First-principles data

| compound | symmetry | case | theory | remark | result |
|---|---|---|---|---|---|
| Zn3MoN4 | Pmn2_1 | - | rev-vdW-DF2 | doubtful | electron effective mass 1.48 m_0 |
| orthorhombic NaH2N | - | neutral N self-interstitial, 32-atom supercell, referenced to the pure elements | MACE-MPA-0 (machine-learned potential) | doubtful: it relaxed to a cell whose proportions differ from the given one's by over 8% | energy of formation 1.40 eV |